Computed values

compound	symmetry	system	method	surface energy of the most stable (0 1 10) termination [J m-2]	electron work function ϕ of the (0 1 10) facet in its energetically favoured termination [eV]	Si fraction of the (0 1 10) surface in top view [%]
Ho₁₄Si₄As₁₃	P-3m1	face: (0 1 10), element: Si	DFT-r2SCAN	0.74	3.92	12